Within DFT-HSE06, a Hf substitutional on Al neighboring a vacant Al site (Hf(Al)–Va(Al)) in corundum (aluminum(III) oxide) (most stable configuration on the diffusion path) (remark: not checked against measurements) is found to have an Ω_rel for q = -2 with EF at the valence-band maximum of 14.2 Å^3 and a trace of the relaxation volume tensor for q = -2, EF at the CBM of -2.2 Å^3.